According to r2SCAN, ordered Cs0.5K0.5Br (P-3m1) has a volume of 42 Å^3/atom.

According to PET-OMat-S (machine-learned potential), Ag5CuSn2 (Pm) (remark: without LO-TO splitting) has a highest phonon wavenumber at q = 0 (without LO–TO splitting) of 146 1/cm.